K4Hg2PoSe in Amm2 was studied in HSE06, where its computed smallest direct band-gap energy E_g,dir equals 0.33 eV and its computed E_g^SOC equals 0.00 eV. Within r²SCAN, Fe2VAl in Fm-3m is found to have a computed smallest direct band-gap energy E_g,dir of 0.44 eV. AgRh2F7 in Imma was studied in HSE06, where its computed smallest direct band-gap energy E_g,dir equals 1.63 eV. Na3Li3BeS4 in P63mc was studied in HSE06, where its computed smallest direct band-gap energy E_g,dir equals 4.50 eV. Within HSE06, BiBeO(PO4) in P21/c is found to have a computed smallest direct band-gap energy E_g,dir of 4.06 eV and a computed E_g^SOC of 3.54 eV. Ag8In8SbTe7S7At in P1 was studied in HSEsol, where its computed smallest direct band-gap energy E_g,dir equals 0.88 eV, its volumetric mass density equals 5.80 g/cm^3 and its energy above the lowest-energy combination of other phases equals 51 meV per atom. SrRuO3 in Pnma was studied in r²SCAN, where its computed smallest direct band-gap energy E_g,dir equals 0.85 eV. Within HSE06, LiTlZn2S4 in I-42m is found to have a computed smallest direct band-gap energy E_g,dir of 2.42 eV and a computed E_g^SOC of 2.40 eV. Sr2Cu3NbO6 in P63/mcm was studied in HSE06, where its computed smallest direct band-gap energy E_g,dir equals 2.83 eV and its computed E_g^SOC equals 2.82 eV. Within HSE06, MnGaO3 in C2/m is found to have a computed smallest direct band-gap energy E_g,dir of 2.78 eV. Within HSE06, NaCuNb2S4 in P3m1 is found to have a computed smallest direct band-gap energy E_g,dir of 0.92 eV and a computed E_g^SOC of 0.58 eV. KVF6 in Ia-3 was studied in HSE06, where its computed smallest direct band-gap energy E_g,dir equals 5.20 eV. BaVO2(PO4) in P21/c was studied in HSE06, where its computed smallest direct band-gap energy E_g,dir equals 4.19 eV. Within HSE06, SrSi(BO3)2 in Ibam is found to have a computed smallest direct band-gap energy E_g,dir of 6.59 eV. Within HSE06, ordered Mg0.5Hg0.5SnAs2 in I-4 is found to have a computed smallest direct band-gap energy E_g,dir of 0.46 eV and a computed E_g^SOC of 0.34 eV. Within HSE06, SO3 in P212121 is found to have a computed smallest direct band-gap energy E_g,dir of 7.56 eV.